Computed values

[r²SCAN+rVV10] zinc blende GaN with La on 33.3% of the cation sites, stress-free, one quasi-random Ga32La16N48 cell: average Bader charge of Ga = 1.58 e, average Bader charge of La = 1.81 e, average Bader charge of N = -1.66 e
[CCSD(T)//ωB97X-D3(BJ)] gas-phase dissociative electron attachment e⁻ + InMeEt → InMe⁻ + C2H5 (remark: not checked against measurements): thermodynamic threshold energy at 0 K = 0.69 eV
[HSE06 on r²SCAN geometries] a-In-Ga-O (cation ratio In:Ga = 2:1), O atom (bonded to 2 In and 1 Ga; 3.67 Å from the defect) at an O vacancy (charge +2; the missing O was bonded to 1 In and 2 Ga; nearest metals Ga at 2.1 Å, In at 2.4 Å, Ga at 2.6 Å, In at 3.3 Å and In at 3.3 Å) (remark: such values missed their lab check; a learned potential made the glass): ¹⁷O quadrupolar coupling constant C_Q = 4.64 MHz
[HSE06 on r²SCAN geometries] amorphous InGaZnO4 generated with a cooling rate of 270 K/ps, Ga atom (bonded to 5 O; 3.42 Å from the defect) at interstitial H (charge -1; as a hydroxyl; nearest metals Ga at 2.3 Å, Ga at 2.6 Å, In at 2.9 Å, Ga at 2.9 Å and Zn at 3.0 Å) (remark: such values missed their lab check; a learned potential made the glass; metals trap two of the electrons, and in HSE06 such forms are almost never as stable as charge +1; includes a lasting rearrangement of the glass): C_Q(⁷¹Ga) = 15.9 MHz
[DD-RSH-CAM] zinc-blende Ge0.5Si0.5 [F-43m], Mg at the Si position (Mg_Si): most positive thermodynamically stable charge state = 0.00 e
[ωB97M-V//ωB97X-D3(BJ)] gaseous TiF2(NH2), name: amidodifluorotitanium (remark: a ground state's spin is unsure; spin-contaminated): proportion of Ti 3d character in the extra electron's orbital in the optimised anion structure = 69 %, proportion of Ti 4s character in the extra electron's orbital in the optimised anion structure = 27 %, root-mean-square radius of the excess electron's orbital at the optimized anion geometry = 1.6 Å
[r²SCAN+rVV10] W(110)/w-AlN(0001)/W(110) capacitor in short circuit, 10 cation planes thick, bcc W strained to fit the film, abrupt single-domain model (remark: not checked against measurements): lower principal misfit strain in the electrode fitted to the film (+ tensile, − compressive) = -1.7 %, principal strain ε_max of the electrode constrained to the film lattice (negative if compressive) = 0.4 %
[ωB97M(2)//PBE0-D3(BJ)] gas-phase reaction GeH3(NHtBu) → GeH3(NH2) + Me2C=CH2 (remark: not checked against measurements): ΔH(298 K) of reaction = 65.7 kJ mol⁻¹
[HSE06 on r²SCAN geometries] a-InGaZnO (In:Ga:Zn = 1:2:1), H atom (of a hydroxyl; nearest O at 0.971 and 2.02 Å; its O has Ga at 1.92 Å (which has 5 O), Zn at 2.07 Å (5 O)) at interstitial H (charge -1; as a hydroxyl; nearest metals Ga at 2.4 Å, Zn at 2.5 Å, Zn at 2.5 Å, In at 2.6 Å and Ga at 2.8 Å) (remark: such values missed their lab check, which had only other elements; a learned potential made the glass; metals trap two of the electrons, and in HSE06 such forms are almost never as stable as charge +1): ²H quadrupolar coupling constant (C_Q) = 0.275 MHz, electric field gradient asymmetry parameter = 0.08
[r²SCAN+rVV10//rev-vdW-DF2] adlayer of TaCp on Si-terminated TaSi2(10-12), 1.53 nm² cell (remark: not checked against measurements; the surface itself rearranges; may be too high, as it was run without spin): adsorbate formation energy averaged over the layer, 2.0 nm⁻², with chemical potentials set by Ta(s), CH4(g) and H2(g) = 4.18 eV, adsorbate formation energy averaged over the layer, 2.6 nm⁻², with chemical potentials set by Ta(s), CH4(g) and H2(g) = 4.38 eV, adsorbate formation energy averaged over the layer, 3.3 nm⁻², with chemical potentials set by Ta(s), CH4(g) and H2(g) = 4.61 eV, adsorbate formation energy averaged over the layer, 3.9 nm⁻², with chemical potentials set by Ta(s), CH4(g) and H2(g) = 4.86 eV
[r²SCAN+rVV10] isolated Ru adatom on two pseudomorphic Cu layers grown on Ru(0001) (remark: the added element's arrangement is assumed): nearest Cu neighbor distance in the transition-state geometry of the most favorable hop = 2.40 Å, zTS − z_top(clean) for the lowest-barrier hop = 1.60 Å, Bader charge in the transition state (TS) of the easiest hop = 0.03 e, adatom local spin magnetic moment, magnitude, by Hirshfeld analysis at the saddle of the minimum-barrier hop = 2.47 μ_B
[PBEsol ΔSCF on r²SCAN geometries] monoclinic zirconium oxide, Ir at the Zr position (Ir_Zr), charge -1, atom: O with 3 Zr at 2.07 to 2.13 Å, 2.9 Å from the defect (remark: such values missed their lab check): O 1s core-level shift relative to the same site in the perfect crystal = -0.82 eV, O 1s BE shift referenced to the mean over O sites in the pristine host = -0.60 eV
[transition-state theory on ωB97M(2)//PBE0-D3(BJ)] gas-phase reaction MoO2Cl2 + H2 → MoO2HCl + HCl (remark: not checked against measurements): log10 k_eff (s⁻¹) per molecule at 100 Pa co-reactant pressure and 200 °C = -12.2, log10 k_eff (s⁻¹) per molecule at 100 Pa co-reactant pressure and 300 °C = -9.3, log10 k_eff (s⁻¹) per molecule at 100 Pa co-reactant pressure and 400 °C = -7.3
[transition-state theory on rev-vdW-DF2//r²SCAN+rVV10] amorphous Al2O3 with 7.2 OH per nm², reaction [C4H9O3P]H* + Hf(NMe2)4 → [C4H9O3P]Hf(NMe2)3* + HNMe2 (Hf(NMe2)4 = tetrakis(dimethylamido)hafnium) at a full inhibitor layer of butylphosphonic acid (bound by BuPO3H2 + OH* → PC4H10O3* + H2O; 5.4 per nm²), less one molecule per cell,, 1.11 nm² cell, gas at 10 Pa (remark: not checked against measurements; an upper limit; one patch of a glass that a learned potential made; the reference layer relaxed to a lower form; the slab has a lower form; with estimated vibrations): log10 of the net rate per site in s⁻¹ at 150 °C, ignoring competing reactions = 4.1, log10 of the net rate per site in s⁻¹ at 250 °C, ignoring competing reactions = 4.1, log10 of the net rate per site in s⁻¹ at 350 °C, ignoring competing reactions = 4.0
[r²SCAN] a-InGaZnO (In:Ga:Zn = 10:1:1), O atom (bonded to 1 In and 2 Ga; 3.41 Å from the defect) at an O vacancy holding two H (charge +2; as one H on metal and a hydroxyl; the missing O was bonded to 3 In; nearest metals In at 1.8 Å, In at 2.3 Å, In at 2.3 Å, In at 3.2 Å and In at 3.6 Å) (remark: such values missed their lab check; a learned potential made the glass): ¹⁷O quadrupolar coupling constant C_Q = 5.43 MHz, electric field gradient asymmetry parameter = 0.33
[r²SCAN + T-matrix and Boltzmann transport] alpha-gallia [R-3c], Sb at the Ga position (Sb_Ga), charge +2, no free-carrier scattering, 1e20 defects/cm³, averaged over directions (remark: this method missed its lab check on dopants that give free carriers): phonon thermal conductivity at room temperature with the defect's mass mismatch but unchanged force constants = 15.6 W m-1 K-1
[r²SCAN] body-centered cubic molybdenum, r2SCAN structure: resistivity–mean free path product, constant-λ approximation = 6.23 ×10⁻¹⁶ Ω m²
[ωB97M-V//ωB97X-D3(BJ)] the gas-phase dissociative electron attachment e⁻ + SbHBr2 → SbBr2⁻ + H (remark: not checked against measurements; a ground state's spin is unsure): thermodynamic threshold energy at 0 K = 0.59 eV
[HSE06 on r²SCAN+rVV10 geometries] polar orthorhombic ZrO2 whose cation sites are 6.25% Y and 6.25% Ga, with 3.12% of the O sites vacant to compensate, stress-free, one quasi-random Zr28Y2Ga2O62 cell, uniform polarization reversal through the tetragonal structure (remark: not checked against measurements; the reversed state isn't stable): ΔE‡ to reach the t phase = 2.8 meV per formula unit
[ωB97M-V//ωB97X-D3(BJ)] gas-phase dissociation GeMeCl2⁺ → GeMeCl + Cl⁺ (remark: not checked against measurements): fragmentation energy at 0 K = 7.91 eV
[rev-vdW-DF2] BCl3/Rh(111) adsorption system: shortest adsorbate-to-substrate Cl–Rh bond distance = 2.56 Å, shortest adsorbate-to-substrate B–Rh bond distance = 2.04 Å, Cl–B bond distance in the adsorbate = 1.89 Å
[HSE06 ΔSCF on r²SCAN geometries] diamond cubic elemental silicon [Fd-3m], complex formed by Te at a substitutional site and C in an interstitial position (Te_Si–C_i), charge +2, atom: Te with 4 Si at 2.58 to 3.19 Å, part of the defect (remark: such values missed their lab check, which had only other elements; one k-point can split like atoms by about 0.3 eV): Te 3d core-level binding energy shift relative to substitutional Te on the Si site in charge state +2 = -0.72 eV
[r²SCAN ΔSCF on HSE06 geometries] amorphous Al2O3 on the (-201) surface of β-Ga2O3, O atom (bonded to 3 Al at 1.76 to 2.08 Å; 4.8 Å from the defect's centre; 3.5 Å into the amorphous Al2O3 from the interface) at an O vacancy (charge 0; 5.4 Å into the amorphous Al2O3 from the interface) in a stack (remark: atoms' shifts narrowly missed their lab check; one small model of the interface; the glass has partly ordered; includes this model's interface dipole): core-level O 1s binding-energy shift (relative to the mean line inside the β-Ga2O3 without the defect) = -0.15 eV
[ωB97M-V//ωB97X-D3(BJ)] the gas-phase dissociative ionization e⁻ + P(OMe)2 → P(OMe) + OCH3⁺ (rearranged) + 2 e⁻ (remark: not checked against measurements): thermodynamic threshold energy at 0 K = 10.80 eV
[r²SCAN] amorphous In-Ga-Zn oxide (In:Ga:Zn = 1:1:2), Ga atom (bonded to 4 O; 2.80 Å from the defect) at interstitial H (charge -1; as a hydroxyl; nearest metals Zn at 2.3 Å, Zn at 2.3 Å, Ga at 2.5 Å, Ga at 2.8 Å and In at 3.0 Å) (remark: such values missed their lab check; a learned potential made the glass; metals trap two of the electrons, and in HSE06 such forms are almost never as stable as charge +1): C_Q(⁷¹Ga) = 14.2 MHz, electric field gradient asymmetry parameter = 0.34
[DD-PBE0 on HSE06 geometries] bixbyite In2O3 [Ia-3], Zn on In's site next to interstitial H, charge +1, spin 1/2, on the In site with 6 O at a mean 2.19 Å, about C1 symmetry, nucleus: O with 4 In at 2.14 to 2.29 Å, 2.66 Å from the atom with the most spin: isotropic hyperfine parameter a for ¹⁷O = -11.9 MHz, anisotropic ¹⁷O hyperfine coupling constant b (A∥ = a + 2b) = -16.5 MHz, ¹⁷O quadrupole coupling constant = -1.35 MHz, site spin magnetisation (Voronoi-cell integration) = 0.093 electrons
[a collision-limit estimate on r²SCAN-D4//PBE0-D3(BJ)] the gas-phase reaction TaCl2(OH)3 → TaCl2(OH)2 + OH (remark: not checked against measurements): log10 of an upper bound on the high-pressure rate constant in s⁻¹ at 200 °C = -31.9, log10 of an upper bound on the high-pressure rate constant in s⁻¹ at 300 °C = -23.2, log10 of an upper bound on the high-pressure rate constant in s⁻¹ at 400 °C = -17.1
[HSE06 at r²SCAN's lattice] HfSiO4 [I41/amd], B on Si's site next to F on O's site, charge 0, Cs symmetry, local vibrational mode: the 2nd highest of 3 (remark: its lab check passed, but had no case like this; may lie within the host's longitudinal optical band): harmonic wavenumber ν̃ = 1156 cm^-1
[PBE0-D3(BJ)//ωB97X-D3(BJ)] the gas-phase dissociative electron attachment e⁻ + Bi(OMe) → Bi⁻ + OCH3 (remark: not checked against measurements): thermodynamic threshold energy at 0 K = 0.98 eV
[scalar-relativistic r²SCAN] isolated neutral C–Ne atom pair, lowest electronic state found, relative to the separate atoms (remark: not checked against measurements): interatomic potential energy U(r) at r = 2.2 Å = 0.050 eV, interatomic potential energy U(r) at r = 2.4 Å = 0.003 eV
[LAK on r²SCAN geometries] a-InGaZnO (In:Ga:Zn = 2:1:1), Ga atom (bonded to 4 O; 3.84 Å from the defect) at an O vacancy holding two H (charge +2; as one H on metal and a hydroxyl; the missing O was bonded to 1 In, 1 Ga and 1 Zn; nearest metals Ga at 1.8 Å, Zn at 2.1 Å, In at 2.1 Å, Ga at 3.0 Å and Zn at 3.6 Å) (remark: such values missed their lab check; a learned potential made the glass; includes a lasting rearrangement of the glass; the sign means little, as η is near 1): C_Q(⁷¹Ga) = -9.2 MHz
[ωB97M-V/SMD//B3LYP-D4 with 12 explicit outer waters plus a DLPNO-CCSD(T) correction found without them] formation of [Ga(C2H3N3)(H2O)5]³⁺ from [Ga(H2O)6]³⁺ and C2H3N3 in water with loss of H2O, ligand, in any protonation state: 1,2,3-triazole (remark: the same calculation in ωB97M-V/SMD missed its lab check; the method's mean absolute error on like measurements is 2.3 log units): decadic logarithm of the complexation constant at 25 °C = -0.5